DFT results

BEEF-vdW predicts that WSiGe in P3_212, #153 has an elastic stiffness coefficient c44 of 114.1 GPa, a Poisson's ratio (Hill) of 0.240, a longitudinal acoustic velocity (polycrystalline average) of 5.713 km s⁻¹, a polycrystalline transverse sound velocity of 3.341 km s⁻¹ and a θ_D^el of 452.5 K.